DFT results

Hf4CN3 (C2/m), under biaxial strain of +3% in the (001) plane by r²SCAN -> DOS within ~0.2 eV of EF 0.268 states/eV per atom